{"compound": "the gas-phase dissociative electron attachment e⁻ + AlFI → AlI + F⁻", "method": "ωB97M-V//ωB97X-D3(BJ)", "remark": "not checked against measurements", "thermochemical threshold Eth(0 K) [eV]": 1.20}
{"compound": "gas-phase dissociative electron attachment e⁻ + AcOnBu → nBu⁻ + OAc", "system": "parent molecule: butyl acetate", "method": "PBE0-D3(BJ)//ωB97X-D3(BJ)", "remark": "not checked against measurements", "thermochemical threshold Eth(0 K) [eV]": 3.75}
{"compound": "the gas-phase dissociative electron attachment e⁻ + PbCl → Pb⁻ + Cl", "method": "CCSD(T)//ωB97X-D3(BJ)", "remark": "not checked against measurements", "thermochemical threshold Eth(0 K) [eV]": 2.69}
{"compound": "gas-phase reaction e + CoO(OH) → OH⁺ + CoO + 2e", "method": "r²SCAN-D4//ωB97X-D3(BJ)", "remark": "not checked against measurements", "thermochemical threshold Eth(0 K) [eV]": 17.03}
{"compound": "gas-phase dissociative electron attachment e⁻ + n-C3F7OCH3 → n-C3F7⁻ + OCH3", "system": "parent molecule: heptafluoropropyl methyl ether", "method": "PBE0-D3(BJ)//ωB97X-D3(BJ)", "remark": "not checked against measurements", "thermochemical threshold Eth(0 K) [eV]": 2.26}
{"compound": "H⁻ production by DEA to gas-phase TiHCl₂ with TiCl₂ as the neutral fragment", "method": "CCSD(T)//ωB97X-D3(BJ)", "remark": "not checked against measurements", "thermochemical threshold Eth(0 K) [eV]": 1.79}
{"compound": "gas-phase dissociative ionization e⁻ + ZnCl(hmds) → ZnCl + hmds⁺ (rearranged) + 2 e⁻", "system": "hmds: bis(trimethylsilyl)amido", "method": "PBE0-D3(BJ)//ωB97X-D3(BJ)", "remark": "not checked against measurements", "thermochemical threshold Eth(0 K) [eV]": 9.41}
{"compound": "the gas-phase dissociative electron attachment e⁻ + RhCp(CO)(CNMe) → Rh(CO)(CNMe)⁻ + Cp", "system": "CNMe: methyl isocyanide", "method": "r²SCAN-D4//ωB97X-D3(BJ)", "remark": "not checked against measurements", "thermochemical threshold Eth(0 K) [eV]": 1.84}